Calculated properties

PET-OMat-S (machine-learned potential) predicts that a two-dimensional structure of ordered GaTe₀.₅Se₀.₅ (remark: doubtful: it includes the strain energy of another functional's geometry) has a formation enthalpy of -0.44 eV atom⁻¹.
PBE+D3(BJ) predicts that a sheet of MoS2 has a formation enthalpy of -0.93 eV atom⁻¹.
DFT (PBEsol) predicts that Nb₅TaC₃N₃ (P6̄2m, #189) (superlattice with a 2 + 2 repeat) has a formation enthalpy of -0.97 eV atom⁻¹.
PBE+D3(BJ) predicts that a sheet of InS has a formation enthalpy of -0.55 eV atom⁻¹.
r2SCAN meta-GGA predicts that TiZrN2 (P-6m2) (remark: doubtful: it includes the strain energy of another functional's geometry) has a formation enthalpy of -1.83 eV atom⁻¹.
PET-OMAD-S (machine-learned potential) gives MgSnGe₂N₄ (Cm, #8) a formation enthalpy of -0.20 eV atom⁻¹.
PET-OMat-S (machine-learned potential) gives ordered CuCl₀.₅Br₀.₅ (Pmc2₁, #26) a formation enthalpy of -0.43 eV atom⁻¹.
MACE-MPA-0 (machine-learned potential) predicts that CaAl2Si2-type BaCd2As2 (P-3m1) has a formation enthalpy of -0.64 eV atom⁻¹.